We ran hybrid DFT (HSE06) on tetragonal FeBaSi3(1 0 0) surface [I4mm] (8.5 Å slab) (remark: doubtful) and found that its work function Φ is 3.19 eV.
We ran HSEsol on a film with its surfaces parallel to the (11-20) planes of CrLaAs2 (ca. 8 Å thick, in the ordered crystal's own setting) and found that its work function Φ is 3.71 eV.
When tetragonal Pt2ZrSi2(1 0 0) surface [P4/nmm] (3.9 Å slab) is calculated with r2SCAN+SOC, the work function Φ is 4.19 eV.
We ran r2SCAN+SOC on tetragonal W4V5Ta(1 1 0) surface [P4/mmm] (8.7 Å slab) and found that its work function Φ is 4.84 eV.
When a film with its surfaces parallel to the (010) planes of SnAg2Se3 (approx. thickness: 13 Å, orientation: {110} (parent cubic basis), substitution: Te for outermost Se) is calculated with DFT-PBEsol, the work function Φ is 4.63 eV.
We ran DFT-PBEsol on the (100) surface of Ta5Pt [C2/m] (4.8 Å film) and found that its work function Φ is 3.74 eV.
We ran N12 on trigonal AgRh2Sr6(10-11) surface [P-31m] (9.5 Å slab) and found that its work function Φ is 2.20 eV.
When tetragonal BiTeS2O(1 0 1) surface [P4/nmm] (11.3 Å slab) is calculated with hybrid DFT (HSE06), the work function Φ is 4.86 eV.
When tetragonal Pd2La2Ge(1 0 0) surface [P4/mbm] (11.3 Å slab) is calculated with hybrid DFT (HSE06) (remark: doubtful), the work function Φ is 2.61 eV.
When a film with its surfaces parallel to the (110) planes of BiSnInMg (roughly 7 angstroms thick, using the ordered phase's crystallographic axes, outermost indium atoms replaced by thallium) is calculated with vdW-DF3-opt1, the work function Φ is 4.13 eV.
When monoclinic Ca2Sr3Ba4(1 1 0) surface [C2/m] (12.5 Å slab) is calculated with r2SCAN+SOC, the work function Φ is 2.47 eV.
We ran r2SCAN+SOC on trigonal Pd2ScMg2(10-11) surface [P-3m1] (12.7 Å slab) and found that its work function Φ is 3.62 eV.
We ran DFT (r2SCAN) on orthorhombic NiPdTe(0 1 0) surface [Pnma] (5.6 Å slab) and found that its work function Φ is 4.66 eV.
When triclinic GaPdF6(0 1 0) surface [P-1] (7.5 Å slab) is calculated with r2SCAN+SOC, the work function Φ is 9.19 eV.
When a 2D form of orthorhombic ReWSe4 [Pmmn] (thickness of 2 layers) is calculated with HSE06+D3(BJ), the work function Φ is 4.19 eV.
We ran hybrid DFT (HSE06) on tetragonal WSi2C3(1 0 0) surface [I-4m2] (7.8 Å slab) (remark: doubtful) and found that its work function Φ is 4.95 eV.
We ran HISS on tetragonal Ga2Pd7Sc(1 0 0) surface [I4/mmm] (4.0 Å slab) and found that its work function Φ is 4.46 eV.
We ran MS0 on trigonal Sn2Ni2ScLa(10-10) surface [P-3m1] (15.3 Å slab) and found that its work function Φ is 4.53 eV.
We ran DFT (r2SCAN) on cubic SnMgSr2(1 1 0) surface [Fm-3m] (14.2 Å slab) and found that its work function Φ is 3.13 eV.
When hexagonal Pd6SiSb2(10-10) surface [P-62m] (6.0 Å slab) is calculated with r2SCAN+SOC, the work function Φ is 4.70 eV.
When hexagonal Sc4C2SbTe(11-20) surface [P-6m2] (3.4 Å slab) is calculated with hybrid DFT (HSE06), the work function Φ is 3.13 eV.
When orthorhombic MoV3(0 1 0) surface [Immm] (12.8 Å slab) is calculated with r2SCAN+rVV10, the work function Φ is 4.90 eV.
We ran r2SCAN+rVV10 on the (001) surface of CaNi4Si6 [I-42m] (4.2 Å film) and found that its work function Φ is 4.92 eV.
When a (11-20) film of Pt2PdTe6 (about 10 Å thick ({10-10} on the underlying hexagonal axes)) is calculated with v2-sregTM, the work function Φ is 4.93 eV.
When the (010) surface of HfZrW2C4 [C2/m] (7.9 Å film) is calculated with r2SCAN+SOC, the work function Φ is 3.65 eV.
We ran v2-sregTM on tetragonal ZnAgSc4(1 1 0) surface [P4/mmm] (9.2 Å slab) and found that its work function Φ is 3.36 eV.
We ran HSEsol on monoclinic PtCo2(1 0 0) surface [C2/m] (11.6 Å slab) and found that its work function Φ is 4.61 eV.
We ran DFT-PBEsol on the (100) surface of LaNiCuAl2 [P4/nmm] (8.4 Å film) and found that its work function Φ is 3.79 eV.
We ran HSEsol on a sheet of SnGeBi4Se8 [Cm] (2 layers) (remark: doubtful: the k-mesh, or the interpolation on it, may be too coarse) and found that its work function Φ is 6.06 eV.
We ran DFT (r2SCAN) on Ni3Sn-type InTi3(10-10) surface (10.1 Å slab) and found that its work function Φ is 4.22 eV.
We ran DFT-PBEsol on the (11-20) surface of YZr3C2S2 [P3m1] (6.9 Å film) and found that its work function Φ is 3.22 eV.
We ran mTASK on rhombohedral Pd3Mo(11-20) surface [R-3m] (11.0 Å slab) and found that its work function Φ is 3.79 eV.